Simulation summary

Task: estimate the r2SCAN + transition-state theory result for O vacancy in amorphous In–Ga–Zn–O with a cation ratio In:Ga:Zn of 3:1:1 (averaged over samples) (remark: a learned potential made the glass; not checked against measurements).
Answer: activation energy of the defect's diffusivity (charge +2, 100 to 400 °C) 1.23 eV

Q: What does HISS + transition-state theory with r2SCAN prefactors give for O vacancy in amorphous In–Ga–Zn–O with a cation ratio In:Ga:Zn of 1:3:2 (structure 1, 168 atoms per cell) (remark: a learned potential made the glass; not checked against measurements; corrected for the glass's own relaxation)?
A: The activation energy of the defect's diffusivity (charge +2, 100 to 400 °C) is 1.82 eV and the log10 of the diffusivity's Arrhenius prefactor in cm²/s (charge +2, 100 to 400 °C) is -1.4.

Q: What does r2SCAN + transition-state theory give for O vacancy in amorphous In–Ga–Zn–O with a cation ratio In:Ga:Zn of 5:1:6 (structure 3, 162 atoms per cell) (remark: a learned potential made the glass; not checked against measurements; corrected for the glass's own relaxation)?
A: The activation energy of the defect's diffusivity (charge +2, 100 to 400 °C) is 1.50 eV and the log10 of the diffusivity's Arrhenius prefactor in cm²/s (charge +2, 100 to 400 °C) is -2.7.

Q: What does HSE06 (relaxed in HSE06) + transition-state theory with r2SCAN prefactors give for an O vacancy in amorphous In-Ga-Zn oxide (In:Ga:Zn = 1:4:1) (174-atom sample no. 7) (remark: a learned potential made the glass; not checked against measurements)?
A: The activation energy of the defect's diffusivity (charge +2, 100 to 400 °C) is 1.59 eV and the log10 of the diffusivity's Arrhenius prefactor in cm²/s (charge +2, 100 to 400 °C) is -2.7.

Task: estimate the HISS + transition-state theory with r2SCAN prefactors result for an O vacancy in amorphous Ga-Zn oxide (Ga:Zn = 2:1) (168-atom sample no. 5) (remark: a learned potential made the glass; not checked against measurements; a lower path may be missing).
Answer: activation energy of the defect's diffusivity (charge +2, 100 to 400 °C) 1.70 eV and log10 of the diffusivity's Arrhenius prefactor in cm²/s (charge +2, 100 to 400 °C) -2.1

Task: estimate the HSE06 + transition-state theory with r2SCAN prefactors result for an O vacancy in amorphous In-Zn oxide (In:Zn = 1:2) (156-atom sample no. 1) (remark: a learned potential made the glass; not checked against measurements).
Answer: activation energy of the defect's diffusivity (charge +2, 100 to 400 °C) 1.37 eV and log10 of the diffusivity's Arrhenius prefactor in cm²/s (charge +2, 100 to 400 °C) -1.1

Q: What does HISS + transition-state theory with r2SCAN prefactors give for an O vacancy in amorphous In-Ga-Zn oxide (In:Ga:Zn = 1:3:6) (mean over samples) (remark: a learned potential made the glass; not checked against measurements)?
A: The activation energy of the defect's diffusivity (charge +2, 100 to 400 °C) is 1.71 eV.

Task: estimate the HSE06 + transition-state theory with r2SCAN prefactors result for oxygen vacancy in amorphous mixed In–Zn oxide, metal ratio In:Zn = 1:1 (structure 6, 162 atoms per cell) (remark: a learned potential made the glass; not checked against measurements).
Answer: activation energy of the defect's diffusivity (charge +2, 100 to 400 °C) 1.19 eV and log10 of the diffusivity's Arrhenius prefactor in cm²/s (charge +2, 100 to 400 °C) -2.6